Within harmonic transition-state theory on rev-vdW-DF2, the reaction Si3H8* → SiH3SiH2* + SiH3* on Si-terminated NiSi2(111) precovered with 8.7 Cl per nm² (1.15 nm² cell) (remark: this method missed its lab check on clean surfaces' barriers; the surface itself rearranges; no saddle, and the path may rise further) is found to have a log10(k1/s⁻¹), forward step, T = 200 °C of -15.2, a log10(k1/s⁻¹), forward step, T = 300 °C of -10.1, a log10(k1/s⁻¹), forward step, T = 400 °C of -6.5 and a log10 of the reactive sticking probability at 300 °C, assuming no blocking by the layer of -23.4. Within r²SCAN, InSb (F-43m) with Te on 1.56% of the Sb sites (2.3×10²⁰ cm⁻³) (periodic array of neutral dopants, at the undoped r2SCAN+rVV10 lattice, no spin-orbit coupling) (remark: the same calculation in HSE06 missed its lab check; the sampled k-points may miss some valleys) is found to have a Fermi level position with respect to the valence band edge (EF − Ev) of 0.943 eV, a blue shift of the absorption edge of 0.883 eV, an optical (conductivity) effective mass of electrons of 0.164 mₑ and an ωp (unscreened) of 1.38 eV. Within harmonic transition-state theory on optB88-vdW//rev-vdW-DF2, the formation of HCO* and OH* from HCOOH* on iridium (111) precovered with CH2CHCH2 at an areal density of 2.9 × 10¹⁴ cm⁻² (supercell area of 1.03 nm²) (remark: the same calculation in rev-vdW-DF2 missed its lab check on clean surfaces' barriers) is found to have a log10(k1/s⁻¹), forward step, T = 200 °C of 7.5, a log10(k1/s⁻¹), forward step, T = 300 °C of 8.2, a log10(k1/s⁻¹), forward step, T = 400 °C of 8.7 and a base-10 logarithm of the per-site reverse rate constant in s⁻¹ at 300 °C and unit coverages of 8.9. Within DD-PBE0 on HSE06 geometries, the N_O–Y_Hf pair in zircon-type HfSiO4 (charge 0, spin 1, about Cs symmetry, nucleus: Y with 7 O at 2.19 to 2.38 Å and 1 N at 2.68 Å, part of the defect, 2.68 Å from the atom with the most spin) (remark: the isotropic part lacks core polarization) is found to have an A_iso(⁸⁹Y) of 0.49 MHz and a ⁸⁹Y dipolar hyperfine coupling constant T (A∥ = A_iso + 2T) of -1.22 MHz. the aqueous-phase hydrolysis of the Si-O linkage by water in the Si(OH)2F-OSi(OH)3 cluster representing SiO2 (associative route in pure H₂O, 2 explicit waters in addition to the reactants) was studied in PBE0-D3(BJ)/SMD//B3LYP-D4 (remark: this method missed its lab check; the change with temperature is unreliable), where its log10 of the per-bond transition state theory rate in s⁻¹ at 80 °C in pure H2O equals 3.1 and its log10 of the per-bond transition state theory rate in s⁻¹ at 160 °C in pure H2O equals 2.9. Within LAK on r2SCAN geometries, an O atom (bonded to 1 In and 2 Ga; 3.92 Å from the defect) (the higher in coupling of 2 such) at interstitial H (charge -1; as a hydroxyl; nearest metals Zn at 2.3 Å, Ga at 2.5 Å, In at 2.7 Å, In at 3.0 Å and Ga at 3.1 Å) in amorphous oxide with a metal composition of In:Ga:Zn = 2:3:1 (remark: such values missed their lab check; a learned potential made the glass; it may ionize in a larger cell; metals trap two of the electrons, and in HSE06 such forms are almost never as stable as charge +1; includes a lasting rearrangement of the glass) is found to have a C_Q (e²qQ/h) of ¹⁷O of 3.91 MHz. An O atom (bonded to 4 Zn at 1.99 to 2.20 Å) in amorphous In-Zn oxide (In:Zn = 1:5) (defect-free, quenched sample 5) was studied in r2SCAN with semicore states (remark: such values missed their lab check; a learned potential made the glass), where its C_Q (e²qQ/h) of ¹⁷O equals 2.59 MHz. A Hf atom (bonded to 4 F, and to 2 O of the surface) of intact adsorbed HfF4 on a-SiO2 terminated by OSi(CH3)3 (2.1 nm⁻²) and OH (2.1 nm⁻²) (adsorbate coverage of 0.69 per nm²) was studied in r2SCAN ΔSCF on r2SCAN+rVV10 geometries (remark: its lab check passed, but had no case like this; one small patch, and a learned potential made the glass; the surface is metastable, as it has a lower form; its calibration, in a metal, may not carry over; less sure for a transition metal in a compound), where its EB(Hf 4f7/2) (adsorbate-free surface E_vac = 0, calibrated to one experimental line) equals 22.53 eV. Within r²SCAN, a Ga atom (bonded to 5 O; 2.40 Å from the defect) at interstitial H (charge -1; as a hydroxyl; nearest metals Ga at 2.4 Å, Ga at 2.6 Å, Ga at 2.8 Å, Ga at 2.8 Å and Ga at 2.9 Å) in Ga2O3 in the amorphous phase (remark: such values missed their lab check; a learned potential made the glass; metals trap two of the electrons) is found to have a ⁷¹Ga quadrupolar coupling constant C_Q of 15.3 MHz and a quadrupole asymmetry parameter η of 0.39. The N_O–N_O pair in ZrSiO4 (I41/amd, #141) (charge +1, spin 1/2, about C1 symmetry, nucleus: Zr with 6 O at 2.06 to 2.42 Å and 2 N at 2.16 to 2.25 Å, 2.16 Å from the atom with the most spin) was studied in DD-PBE0 on HSE06 geometries (remark: a lower, rearranged state exists; the isotropic part lacks core polarization), where its ⁹¹Zr anisotropic hyperfine coupling constant b (A∥ = a + 2b) equals -2.53 MHz. The Rh_Zn defect in wurtzite ZnO (charge 0, spin 3/2, about C3v symmetry, nucleus: O with 4 Zn at 1.97 to 1.99 Å, 3.21 Å from the atom with the most spin) was studied in HSE06, where its ¹⁷O A-tensor eigenvalue of smallest magnitude equals -1.22 MHz, its intermediate-magnitude principal value of the ¹⁷O hyperfine tensor equals -1.22 MHz, its largest-magnitude principal value of the ¹⁷O hyperfine tensor equals -2.92 MHz and its core-polarization contribution to the ¹⁷O isotropic hyperfine coupling constant equals 0.19 MHz. polar orthorhombic (Pca21) HfO2 with Ca on 3.12% of the cation sites and Mo on 3.12% of the cation sites (stress-free, one quasi-random Hf30CaMoO64 cell, uniform polarization reversal with oxygen crossing the cation planes, through Pbcm) was studied in r²SCAN (remark: not checked against measurements), where its energy barrier to polarisation reversal, ΔEb equals 172.1 meV per formula unit, its E_reversed − E_initial (dopants fixed in place) equals 0.8 meV per formula unit and its spontaneous polarisation along c, taken as half the switched charge equals 70.2 μC/cm2. Mg on C's site next to interstitial C in C (Fd-3m) (in its lowest form at each charge) was studied in r²SCAN, where its minimum principal component of the elastic dipole tensor, charge state -2, Fermi level at the valence band maximum (positive for expansion) equals 31.0 eV, its intermediate principal component of the defect elastic dipole in charge state -2, Fermi energy at the valence-band maximum, positive for a defect that expands the host equals 42.5 eV and its elastic dipole tensor, max. principal value (q = -2, EF at VBM, > 0 for expansion) equals 96.0 eV. Within HISS, near-interfacial oxygen vacancy in the SiO2/Si(110) system (d = 2.4 Å from interface 1 into a-SiO2, local coordination 2 × Si) (remark: one site in one model; one charge is only metastable; the same calculation in HSE06 missed its lab check) is found to have an ε(+1/0) − E_VBM, Si of -2.10 eV. Within r2SCAN+rVV10, a wurtzite ZnO(0001) capacitor with shorted RuAl(110) electrodes (8 cation planes thick, CsCl-type RuAl strained to fit the film, abrupt single-domain model, at the interface that the polarization points toward) (remark: not checked against measurements; the electrode is strained by up to 6.2%; an electrode reconstructed) is found to have a number of contacts per unit area between film Zn and electrode Al atoms of 11.1 per nm², a smallest interatomic separation between film-side Zn and electrode-side Al of 2.63 Å, an average Zn(film)–Al(electrode) bond length of 2.74 Å, a number of contacts per unit area between film Zn and electrode Ru atoms of 17.7 per nm², a smallest interatomic separation between film-side Zn and electrode-side Ru of 2.70 Å and an average Zn(film)–Ru(electrode) bond length of 2.82 Å. O diffusion along the bcc-W Σ13 (510)[001] symmetrical tilt grain boundary was studied in r²SCAN (remark: this method missed its lab check), where its Q along [001] (formation + migration) equals 0.86 eV, its Q along [1-50] (formation + migration) equals 3.50 eV, its minimum activation energy over directions, referenced to bulk diffusion equals 0.69 eV and its Ea,gb(min) − Ea,bulk + ΔE_seg equals -2.75 eV. Within rev-vdW-DF2, atomic B on the ferromagnetic Ni(100) surface (boron coverage of 1.8 nm⁻², most stable position) is found to have a h_B above the clean-surface top atomic plane of 0.52 Å, a distance from the boron atom to its nearest nickel neighbor of 1.90 Å, an AIM atomic charge q_B of 0.01 e and a slab magnetic moment change of -1.8 μ_B. Within r2SCAN on HSE06 geometries, the Bi_Si defect in Si2N2O (Cmc21, #36) (charge 0, spin 1/2, about C1 symmetry, nucleus: Si with 1 O at 1.63 Å and 3 N at 1.68 to 1.72 Å, 4.67 Å from the atom with the most spin) is found to have a local spin population from Voronoi analysis of 0.002 electrons. Within ωB97X-D3(BJ), the product complex of the gas-phase ligand exchange Cu(hfac)(cod) + AlH3 → CuH(cod) + AlH2(hfac) (singlet; cod: 1,5-cyclooctadiene, hfac: hexafluoroacetylacetonate) is found to have a ΔS(298 K, 1 bar) relative to separated reactants of -170.2 J/(mol K), a r_Cu–Al (extra reactant–reactant bond) of 2.37 Å, an order of the additional copper-aluminum bond between the two reacting species from Mayer analysis of 0.50, a r_Cu–H (extra reactant–reactant bond) of 1.65 Å, an order of the additional copper-hydrogen bond between the two reacting species from Mayer analysis of 0.38 and a q_Hirshfeld (first reactant fragment) of 0.24 e. Within rev-vdW-DF2, Al(iPr-amd)Cl adsorbed on Al/Cu-terminated η2-CuAl(001) (axes b < c < a) (iPr-amd: N,N'-diisopropylacetamidinate) (remark: this method missed its lab check) is found to have a ΔE_form, energy zero set by solid Al and CH4, NH3, HCl and H2 gases of 2.60 eV. Within RPBE on r2SCAN+rVV10 geometries, a ferroelectric Pca2_1 HfO2(001) film sandwiched between Mo(110) electrodes under short-circuit conditions (film thickness 10 cation planes, BCC Mo electrodes strained to the film, sharp interfaces, single domain, cubic fluorite reference for P) (remark: not checked against measurements) is found to have a through-thickness electric field in the film (positive along P, negative against it) of 1.9 MV/cm. A Zn atom (bonded to 4 O; 3.29 Å from the defect) at an O vacancy with one H 2.3 Å away (charge -1; as H on metal; the missing O was bonded to 1 In and 2 Ga; the metals nearest to the vacant site are Ga at 1.7 Å, In at 1.7 Å, Ga at 2.2 Å, Zn at 3.2 Å and In at 3.2 Å) in amorphous oxide with a metal composition of In:Ga:Zn = 2:1:1 was studied in HSE06 on r2SCAN geometries (remark: such values missed their lab check; a learned potential made the glass; it may ionize in a larger cell; metals trap two of the electrons, and in HSE06 such forms are almost never as stable as charge +1), where its ⁶⁷Zn C_Q equals -24.0 MHz. the homogeneous gas-phase protolytic reaction between WF3I3 and HI producing WF2I4 and HF was studied in transition-state theory with Eckart tunneling on PBE0-D3(BJ)//ωB97X-D3(BJ) (remark: the same calculation in ωB97M-V missed its lab check on rates), where its log10 of the bimolecular rate constant in cm³/(molecule·s) at 100 °C (high-pressure limit) equals -24.6, its log10 of the bimolecular rate constant in cm³/(molecule·s) at 200 °C (high-pressure limit) equals -22.4, its log10 of the bimolecular rate constant in cm³/(molecule·s) at 300 °C (high-pressure limit) equals -21.0 and its log10 of the bimolecular rate constant in cm³/(molecule·s) at 400 °C (high-pressure limit) equals -20.0. Within PBEsol, the band of the bend of OH bonded to three Al (the higher in wavenumber of 2 such; 4 modes per cell) at the reacting site before the step O-H* + HfCl4 → O-HfCl3* + HCl on hydroxylated α-Al2O3(1-102), with 4.1 terminal OH and 4.1 bridging OH per nm² (1.2 nm² cell) (remark: such values missed their lab check in r2SCAN+rVV10) is found to have a harmonic freq. (intensity-weighted avg.) of 1275 cm⁻¹.